When a N-on-O substitution adjacent to a Sr-on-La substitution in rhombohedral perovskite AlLaO₃ is calculated with HSE (remark: N_O–Sr_La(+6) may not be converged), the E_bind (Fermi energy at the valence band edge, positive means attraction) is 1.28 eV.